First-principles data

At the DFT (PBEsol) level, Ca2Rh [I4/mcm] (remark: without LO-TO splitting) shows a highest phonon wavenumber at q = 0 (without LO–TO splitting) of 217 cm^-1.

At the DFT (r2SCAN) level, TiVN [P3m1] (remark: without LO-TO splitting) shows a highest phonon wavenumber at q = 0 (without LO–TO splitting) of 595 cm^-1.

According to DFT (PBEsol), Ti4CoCu3 [I4mm] (remark: without LO-TO splitting) has a highest phonon wavenumber at q = 0 (without LO–TO splitting) of 298 cm^-1.

According to MACE-MPA-0 (machine-learned potential), Sc2GaAlN4 [C2/m] (remark: without LO-TO splitting) has a highest phonon wavenumber at q = 0 (without LO–TO splitting) of 609 cm^-1.